Simulation summary

Calculations on AlLiO2 [P3m1, #156] with GW (G0W0@PBEsol) yield a computed band gap of 4.3 eV.